DFT results

* Y-W co-doped m-Hf0.5Zr0.5O2 (P21/c), 12.5 cat% Y and 6.25 cat% W, no applied stress, one SQS realization with cell contents Hf13Zr13Y4W2O64: r2SCAN+rVV10 ECN(Y) 6.8, average length of bonds to Y 2.255 Å, ECN(Hf) 6.7, average length of bonds to Hf 2.129 Å, ECN(Zr) 6.6, average length of bonds to Zr 2.139 Å
* vacancy-compensated Y-doped Pca2₁ Hf0.5Zr0.5O2, Y on 6.25% of cation sites and vacancies on 1.56% of O sites, on a (001) polar-phase template at -3% epitaxial strain, in its own energetically favored orientation, one Hf15Zr15Y2O63 quasirandom configuration: r2SCAN+rVV10 ECN(Y) 6.3, average length of bonds to Y 2.248 Å, ECN(Hf) 6.7, average length of bonds to Hf 2.122 Å, ECN(Zr) 6.6, average length of bonds to Zr 2.133 Å